compound, space group, functional, remark, formation enthalpy [eV per atom]
NaIn3, I4/mmm, HSE06, -, -0.09
GaSb4As5, "Cm, No. 8", r²SCAN+D4+SOC, doubtful: it includes the strain energy of another functional's geometry, 0.00
Cs2SrHgCl6, "Fm-3m, No. 225", r²SCAN+D3(BJ), doubtful: it includes the strain energy of another functional's geometry, -2.08
In2SSe2, "I4_1md, No. 109", PET-OMat-S (machine-learned potential), -, -0.52
Ir2Hg5, "C2/m, No. 12", PBEsol, -, 0.28
TaNbTe2, "P-62m, No. 189", PBEsol, -, -0.04
Ge3S4Se2, "P3m1, No. 156", LAK, doubtful: it includes the strain energy of another functional's geometry, -0.15
Cu2SiSTeSe, P21, PET-MAD-S 1.6 (machine-learned potential), -, -0.30